Calculated properties

DFT (r2SCAN) gives ScPd5Ga2 (I4/mmm) a Ga quadrupolar coupling magnitude of 16.3 MHz and a highest-frequency Ga NQR line of 8.16 MHz.

r²SCAN+U gives CsLiPuBr5 (C2/c) a Li quadrupolar coupling magnitude of 0.025 MHz and a highest-frequency Li NQR line of 0.013 MHz.

r²SCAN+rVV10 gives Sr4SbAsO (I4mm) an As quadrupolar coupling magnitude of 25.2 MHz, a highest-frequency As NQR line of 12.6 MHz, a zz component of the O electric-field-gradient tensor in its principal axis system of 2.99 ×10²¹ V/m², an EFG asymmetry (O) of 0.00, an O quadrupolar coupling magnitude of 1.85 MHz and a highest-frequency O NQR line of 0.555 MHz.

r²SCAN+U gives MgGaMoO4 (Imma) a Ga quadrupolar coupling magnitude of 8.30 MHz, a highest-frequency Ga NQR line of 4.15 MHz, a zz component of the Mo electric-field-gradient tensor in its principal axis system of 4.57 ×10²¹ V/m², an EFG asymmetry (Mo) of 0.62, a Mo quadrupolar coupling magnitude of 2.43 MHz and a highest-frequency Mo NQR line of 0.686 MHz.

r²SCAN+U gives MgNiSnO4 (Imma) a Ni quadrupolar coupling magnitude of 10.2 MHz, a highest-frequency Ni NQR line of 5.13 MHz, a zz component of the Sn electric-field-gradient tensor in its principal axis system of -10.6 ×10²¹ V/m² and an EFG asymmetry (Sn) of 0.59.

DFT (r2SCAN) gives ScNi4Al8 (I4/mmm) a Ni quadrupolar coupling magnitude of 13.1 MHz and a highest-frequency Ni NQR line of 6.61 MHz.

r²SCAN+rVV10 predicts that K2TcI2Cl4 (C2/m) has a Tc quadrupolar coupling magnitude of 11.7 MHz, a highest-frequency Tc NQR line of 1.94 MHz, a zz component of the I electric-field-gradient tensor in its principal axis system of 47.9 ×10²¹ V/m², an EFG asymmetry (I) of 0.01, an I quadrupolar coupling magnitude of 796 MHz and a highest-frequency I NQR line of 239 MHz.

DFT (r2SCAN) predicts that Hf2CoRu5B2 (P4/mbm) has a Co quadrupolar coupling magnitude of 18.9 MHz, a highest-frequency Co NQR line of 4.04 MHz, a zz component of the B electric-field-gradient tensor in its principal axis system of 0.17 ×10²¹ V/m², an EFG asymmetry (B) of 0.18, a B quadrupolar coupling magnitude of 0.168 MHz and a highest-frequency B NQR line of 0.085 MHz.

DFT (r2SCAN) predicts that PaRuIn (C2/m) has an In quadrupolar coupling magnitude of 170 MHz and a highest-frequency In NQR line of 26.2 MHz.

r²SCAN+rVV10 predicts that MnVSe4 (C2/m) has a V quadrupolar coupling magnitude of 4.76 MHz and a highest-frequency V NQR line of 1.00 MHz.

DFT (r2SCAN) predicts that Sr2Pt4BiSb3 (P-4m2) has a Bi quadrupolar coupling magnitude of 419 MHz and a highest-frequency Bi NQR line of 69.8 MHz.

DFT (r2SCAN) gives BaCaCuF7 (P21/c) a Ca quadrupolar coupling magnitude of 3.19 MHz, a highest-frequency Ca NQR line of 0.681 MHz, a zz component of the Cu electric-field-gradient tensor in its principal axis system of -2.90 ×10²¹ V/m², an EFG asymmetry (Cu) of 0.05, a Cu quadrupolar coupling magnitude of 15.4 MHz and a highest-frequency Cu NQR line of 7.71 MHz.

r²SCAN+rVV10 gives InBr2F (Immm) a Br quadrupolar coupling magnitude of 216 MHz, a highest-frequency Br NQR line of 110 MHz, a zz component of the F electric-field-gradient tensor in its principal axis system of 14.3 ×10²¹ V/m² and an EFG asymmetry (F) of 0.01.

r²SCAN+U gives Ba2Sr2Y2Cu6O13 (Fmm2) a Sr quadrupolar coupling magnitude of 38.6 MHz, a highest-frequency Sr NQR line of 6.07 MHz, a zz component of the Y electric-field-gradient tensor in its principal axis system of -3.43 ×10²¹ V/m² and an EFG asymmetry (Y) of 0.16.

DFT (r2SCAN) predicts that Sc2Ni2Ga3 (C2/m) has a Ni quadrupolar coupling magnitude of 9.20 MHz and a highest-frequency Ni NQR line of 4.81 MHz.

r²SCAN+rVV10 predicts that Cs2PdBrCl5 (I4mm) has a Br quadrupolar coupling magnitude of 451 MHz and a highest-frequency Br NQR line of 226 MHz.